Calculated properties

compound & system & theory & remark & distance from the attacked B to the leaving O [Å] & distance from the attacked B to the molecule's O [Å] & distance from the molecule's O to the transferred H [Å] & distance from the leaving O to the transferred H [Å] \\
\hline
BPSG with an atomic ratio B:P:Si = 3:2:14 (modeled as Si28B6P4O75) & reaction B-O + CH3OH → B-OCH3 + H-O of one molecule with one B-O bond, at one 1.35 Å bond picked for a low product, with the attacked B bonded to 3 O, and the leaving O to 1 B and 1 Si at an angle of 155° to the bond, in the product & r2SCAN+rVV10 & the glass is a bond-switching model; other bonds change too & 3.41 & 1.34 & 3.49 & 0.99 \\